## bixbyite indium(III) oxide in Ia-3, #206, selenium incorporated on the oxygen sublattice (SeO), charge +1, spin 1/2, about C1 symmetry, nucleus: In with 5 O at 2.09 to 2.24 Å and 1 Se at 2.90 Å, 2.9 Å from the atom with the most spin
r²SCAN on HSE06 geometries results
remark: this charge is never the stable one; the sign means little, as η is near 1
quadrupole coupling eQVzz/h of ¹¹⁵In: 132 MHz

## IGZO (InGaZnO4) in P2/m, #10, manganese incorporated on the gallium sublattice (MnGa), Ga and Zn ordered in rows, charge -1, spin 5/2, about Cs symmetry, nucleus: In with 6 O at 2.17 to 2.23 Å, 3.66 Å from the atom with the most spin
PBEsol on HSE06 geometries results
quadrupole coupling eQVzz/h of ¹¹⁵In: 181 MHz
net spin on the atom (in its Voronoi cell): 0.004 electrons

## tetragonal rutile tin dioxide, indium incorporated on the tin sublattice next to indium incorporated on the tin sublattice (InSn–InSn), charge -1, spin 1/2, about Cs symmetry, nucleus: In with 6 O at 2.09 to 2.25 Å, part of the defect, 2.25 Å from the atom with the most spin
DD-PBE0 on HSE06 geometries results
quadrupole coupling eQVzz/h of ¹¹⁵In: 146 MHz
net spin on the atom (in its Voronoi cell): -0.004 electrons

## wurtzite gallium nitride, indium incorporated on the gallium sublattice next to zinc incorporated on the gallium sublattice (InGa–ZnGa), charge 0, spin 1/2, about Cs symmetry, nucleus: In with 4 N at 2.10 to 2.12 Å, part of the defect, 5.0 Å from the atom with the most spin
PBEsol on HSE06 geometries results
quadrupole coupling eQVzz/h of ¹¹⁵In: 34.4 MHz
net spin on the atom (in its Voronoi cell): 0.004 electrons